Calculated properties

With HSE, we obtain for Lu2O2(O2) (P21/c) (temperature: 300) a lattice thermal conductivity along c at 300 K by the Boltzmann equation in HSE06 of 10.38 W/(m K).